Calculated properties

According to r²SCAN on r²SCAN+rVV10 geometries, a surface O atom (bonded to 2 H and Hf; donating an H bond to O; level with the surface's top heavy atom; one of 3 alike) of (-111)-oriented monoclinic HfO2 with a hydroxylated surface holding 2.3 terminal OH, 2.3 bridged OH and 2.3 H2O per square nanometre has an atoms-in-molecules (AIM) charge on O in the ground state of -1.35 e and a final-state Bader charge of O, including the core-hole charge of -0.99 e.
According to r²SCAN+rVV10, a Mg atom (bonded to 6 C, and to 2 O of the surface) of intact adsorbed MgCp2 on a-InGaZnO4 (6.9 OH/nm²) (coverage 0.86 per nm²) (remark: one small patch, and a learned potential made the glass; the surface is metastable, as it has a lower form; partly dissociated, with a bond stretched by over 18%; a bond of the surface opens) has a min. Mg-C bond distance of 2.34 Å, a longest Mg-C bond distance of 2.56 Å, a distance from Mg to the nearest surface O atom of 2.00 Å, a longest Mg–O bond length to the surface of 2.04 Å and a Δz above the uppermost heavy atom of the adsorbate-free surface of 0.2 Å.
At the transition-state theory on r²SCAN+rVV10 level, the etch step *WCl4 + *Cl → WCl5(g) (the W is an adatom, and takes Cl from the terrace) on W(110) + 3.5 Cl nm⁻² (terrace) (1.13 nm² cell) (remark: not checked against measurements; the products lie above the transition state) shows a log10 of the first-order rate constant for the step from the initial state, in s⁻¹, at 25 °C of -4.2, a log10 of the first-order rate constant for the step from the initial state, in s⁻¹, at 250 °C of 3.0 and a log10 of the first-order rate constant for the step from the initial state, in s⁻¹, at 600 °C of 6.8.
At the r²SCAN + T-matrix and Boltzmann transport level, substitutional Te (Te_{Si}) in Si (charge +1, 1 unpaired electron, no free-carrier scattering, 1e20 defects/cm³) (remark: this method missed its lab check on dopants that give free carriers; leaves out scattering by the defect's spin or reorientation; sensitive to a small gap between the defect's levels) shows a defect contribution to the mean phonon scattering rate at 1 THz of 0.66 ns⁻¹, a defect contribution to the mean phonon scattering rate at 1.5 THz of 5.4 ns⁻¹, a defect contribution to the mean phonon scattering rate at 2 THz of 61 ns⁻¹, a defect contribution to the mean phonon scattering rate at 3 THz of 130 ns⁻¹, a defect contribution to the mean phonon scattering rate at 4 THz of 120 ns⁻¹ and a defect contribution to the mean phonon scattering rate at 6 THz of 120 ns⁻¹.